Computed values

According to r2SCAN+rVV10, a (010)-oriented surface of Sr2CdSb2 (Cmc2_1) has an E_surf of 0.73 J/m². At the r2SCAN+D4 level, a (10-2)-oriented surface of ZrTe2S (P2_1/m) shows an E_surf of 0.16 J/m². According to DFT-r2SCAN, a (111)-oriented surface of Sr4Ga10Sn13 (I-43m) has an E_surf of 0.58 J/m². According to DFT-r2SCAN, a (311)-oriented surface of AgCd3 (Fm-3m) (remark: perhaps lowered by a distortion) has an E_surf of 0.54 J/m². According to DFT-r2SCAN, a (100)-oriented surface of Sc2WO6 (P4_2/mnm) has an E_surf of 1.14 J/m². At the DFT-r2SCAN level, a (112)-oriented surface of ordered HgAs1.5P0.5 (P2_1) (remark: may be polar) shows an E_surf of 0.39 J/m². At the DFT-r2SCAN level, a (001)-oriented surface of Li3Ni7TiO11 (Cm) shows an E_surf of 1.08 J/m². According to DFT-r2SCAN, the (112) surface of BaZnGe3 (I4mm) has an E_surf of 0.55 J/m². According to DFT-r2SCAN, the (211) surface of CaLaCo2H6 (Fm-3m) has an E_surf of 0.78 J/m². According to DFT-r2SCAN, a (110)-oriented surface of Hf2TcB2 (P4/mbm) has an E_surf of 3.43 J/m². According to DFT-r2SCAN, a (100)-oriented surface of BaBi2Si3O9(TeO3) (P2_13) has an E_surf of 0.66 J/m². According to DFT-r2SCAN, a (112)-oriented surface of ordered W0.5Mo0.5 (Cmmm) has an E_surf of 3.50 J/m².